At the r2SCAN level, HfZnGa [P-6m2] shows a wavelength (dip in reflectance) of 400 nm and a reflectance (dip in reflectance) of 44 %.